DFT-r2SCAN gives Mg solute at the Ir Σ5(210)[001] STGB (fcc) (taking the place of iridium atoms, 6.05 solute atoms per square nanometre) a smallest distance between an magnesium atom and any iridium atom of 2.81 angstrom, a Bader charge of the Mg solute of 1.64 e and a GB expansion along the plane normal, referenced to the clean GB of 0.18 angstrom.